compound  symmetry  functional  result
RbGaPo<sub>2</sub>  I4/mcm, no. 140  r²SCAN+rVV10  effective mass of holes in the a–b plane 0.59 mₑ; m<sub>h</sub>* along c 0.82 mₑ
GaHfTe  P4/nmm  r²SCAN  avg. Bader charge (Ga) -0.55 e; avg. Bader charge (Hf) 1.51 e; avg. Bader charge (Te) -0.97 e